Simulation summary

1. Y6SnSb2Te3 [C2/m]: r2SCAN+rVV10 CIE L* 65, CIE a* 0.00, b* coordinate in CIELAB colour space 0.00, CIELAB chroma C* 0.00